Computed values

| crystal | space group | method | remark | ΔE_f [eV atom⁻¹] |
|---|---|---|---|---|
| TiCoCuAl | P4mm | PBEsol | - | -0.36 |
| Li-Ag-Bi compound Li2AgBi | F-43m, cubic | r²SCAN | - | -0.39 |
| As2GaN3 | Pm, monoclinic | PBE | doubtful: it includes the strain energy of another functional's geometry | 0.41 |
| titanium ruthenium oxide (TiRuO4) | P-421m, tetragonal | SevenNet-0 (machine-learned potential) | - | -1.99 |